DFT results

With HSE06 on r2SCAN geometries, we obtain for an O atom (bonded to 1 In, 1 Ga and 1 Zn; 3.30 Å from the defect) at an O vacancy holding one H (charge +1; as H on metal; the missing O was bonded to 2 In and 1 Ga; nearest metals Ga at 1.8 Å, In at 2.2 Å, In at 3.0 Å, Ga at 3.7 Å and Ga at 3.7 Å) in amorphous InGaZnO4 (remark: such values missed their lab check; a learned potential made the glass) a ¹⁷O NMR quadrupolar coupling parameter C_Q of 5.09 MHz.
With r2SCAN on r2SCAN+rVV10 geometries, we obtain for a free-standing (010) film of 6 cation layers cut from polar orthorhombic (Pca21) ZrO2 (polar axis c, with 1 × (O replaced by NH) on each face per 27 Å² cell) (remark: not checked against measurements) a specific surface energy (mean of both faces, relative to the crystal and free NH3 and H2O at 0 K) of 2.59 J/m^2, an energy measured from bulk monoclinic (P21/c) and reservoirs of free NH3 and H2O at 0 K of 773.1 meV per cation, an E_rel of the parent crystal (reference: bulk monoclinic P21/c) of 50.0 meV per cation and a surface functionalization energy per O replaced by NH (from the bare film, reactant NH3, byproduct H2O, negative if downhill) of 1.222 eV.
Calculations on a single W adatom on free-standing pristine monolayer 1H-MoS2 under 4% biaxial tensile strain with r2SCAN+rVV10 (remark: not checked against measurements) yield an Eb for penetration through the sheet, from the landing site of 1.89 eV.
With RPBE, we obtain for V(Ti)-mediated Ge(Ti) diffusion in C54 TiSi2 (path: the lowest for long-range travel along one line) (remark: a rival form or path lies close; not checked against measurements) a migration volume (positive if pressure raises the barrier) of 13.4 Å^3, a strain derivative of the migration barrier for biaxial strain in the (001) plane (tensile positive) of -169 meV/% and a strain derivative of the migration barrier for uniaxial stress along [100] (tensile strain positive) of -46 meV/%.